compound	space group	theory	remark	formation enthalpy [eV/atom]
NbWCo9Cu	R3m	DFT (r2SCAN)	-	0.12
NbNi2Rh3Al2	P3m1	vdW-DF-cx	doubtful: it includes the strain energy of another functional's geometry	-0.40
Ir3Ag4Cu	P2/m	DFT (r2SCAN)	-	0.43
Zn2Pb2GeO8	C2/m	DFT (r2SCAN)	-	-1.26
ordered Sr0.8Ba0.2S	I4/mmm	DFT (r2SCAN)	-	-2.44
EuGaSi	P63/mmc	SevenNet-0 (machine-learned potential)	-	-0.57
La2Pt3Hg3	Amm2	DFT (r2SCAN)	-	-0.72
Cs2PbF2I4	I4/mmm	DFT (PBEsol)	-	-1.46
RuNi4	Immm	vdW-DF2	-	0.06
HgPb2SnTe4	P2/m	MS-B86bl	doubtful: it includes the strain energy of another functional's geometry	-0.24
Zr3NbN	Pm-3m	revTPSS	-	-0.72
Au2SnSb	P-6m2	AM05	-	-0.14
CaPbC2O6	R-3	DFT (PBEsol)	-	-1.88
CaHfN2	P4/nmm	PET-OMat-S (machine-learned potential)	-	-1.49
Rb2MgH4	I4/mmm	DFT-LDA	-	-0.38
RbCuSe	P6_3/mmc	hybrid DFT (HSE06)	doubtful: it includes the strain energy of another functional's geometry	-0.80
Nb2Ni5Al	Pmmm	DFT (r2SCAN)	-	-0.15
Ti5Ta	P-62m	r2SCAN+rVV10	-	0.06
YSiGe	P6_3/mmc	PET-OMAD-S (machine-learned potential)	-	-0.58
PdAuGa2	P4/mmm	RPA@r2SCAN	-	-0.32
C14H4S12	P-1	r2SCAN+rVV10	doubtful: it includes the strain energy of another functional's geometry	0.24
ZrPdAuIn	F-43m	SCAN	doubtful: it includes the strain energy of another functional's geometry	-0.75
TiNb3CN3	P3m1	MACE-MPA-0 (machine-learned potential)	-	-1.01
TaW2SiGe	Pmc2_1	BEEF-vdW	doubtful: it includes the strain energy of another functional's geometry	0.04
Cd8S3O2SeTe2	Pmm2	WC	doubtful: it includes the strain energy of another functional's geometry	-0.55
CaLa2RhO6	R-3	DFT (PBEsol)	-	-2.61
NpZn3	Pm-3m	SevenNet-l3i5 (machine-learned potential)	not the ground state	0.28
VTi2Si2C5	P3m1	AM05	-	0.02
Nb4ZrC4	I4/m	N12	-	-0.72
ZrTa3	Fm-3m	RPA@r2SCAN	doubtful: it includes the strain energy of another functional's geometry	0.12
Pb5ZnSe6	C2/m	DFT (PBEsol)	-	-0.49
Ti2Ru2Co2ZnAl	P-4m2	WC	doubtful: it includes the strain energy of another functional's geometry	-0.53